DFT results

PBEsol predicts that GaSc3N4 (Imm2) has a volume of 12.7 Å³/atom.
EAM (force field) gives TiAl7 (Fm-3m, cubic) (ε_biax = -1% in the (001) plane) a volume of 16.4 Å³/atom.
PBEsol predicts that Fe7Co2Al3 (C2/m, monoclinic) has a volume of 11.2 Å³/atom.
HSE06 gives Ga2AsBi (I-42d, tetragonal) (at 1.5 GPa) a volume of 26.3 Å³/atom.